Simulation summary

Task: estimate the a study of an altermagnet's splitting in HSE06 (with r2SCAN+U's k-mesh correction) result for CoMn2O4 (space group I41/amd).
Answer: mean AM spin splitting at the HSE06 level 0.036 eV

Q: What does a study of an altermagnet's splitting in HSE06 (with r2SCAN+rVV10's k-mesh correction) give for cadmium manganite (space group I4_1/amd, no. 141)?
A: The mean AM spin splitting at the HSE06 level is 0.092 eV.

Q: What does a test of r2SCAN+U's magnetic order (no splitting calculated) give for the sodium manganese chloride NaMnCl4 (space group P2_1/c, no. 14)?
A: The mean AM spin splitting at the HSE06 level is 0.000 eV.

Task: estimate the a test of r2SCAN's magnetic order (no splitting calculated) result for the barium nickel cobalt oxide Ba2NiCoO5 (space group I4_1md, no. 109).
Answer: mean AM spin splitting at the HSE06 level 0.000 eV

Q: What does a study of an altermagnet's splitting in HSE06 (with r2SCAN's k-mesh correction) give for AlMoO2(OH)2 (space group Fdd2)?
A: The mean AM spin splitting at the HSE06 level is 0.025 eV.

Task: estimate the a study of an altermagnet's splitting in HSE06 (with PBE+U's k-mesh correction) result for the lithium manganese chromium oxide Li2MnCrO4 (space group C2/c, no. 15).
Answer: mean AM spin splitting at the HSE06 level 0.079 eV

Task: estimate the a study of an altermagnet's splitting in HSE06 (with r2SCAN+rVV10's k-mesh correction) result for the cesium zinc manganese selenide Cs2ZnMn2Se4 (space group P4_2/nnm, no. 134).
Answer: mean AM spin splitting at the HSE06 level 0.069 eV

Task: estimate the a test of r2SCAN's magnetic order (no splitting calculated) result for Ag2TcF6 (space group P42/mnm).
Answer: mean AM spin splitting at the HSE06 level 0.000 eV